Simulation summary

Within HSE06 (VASP, on relaxed structures, arrangements: 3, test path: True), a-SiO$_{2}$ model B with Cu hopping by the O-Si(IV)-O route around site 70 (Si-O-Si = 132° and 141°, charge q = +1) is found to have a diffusion barrier of 0 eV.
the S-doped Cu Σ27(115) grain boundary (open substitutional site, 2× cell) was studied in HSE06 (our DFT code, on a learned potential's structure, mesh ang: 24), where its per-defect segregation energy equals -0.39 eV and its boundary energy γ equals 0.48 J/m^2.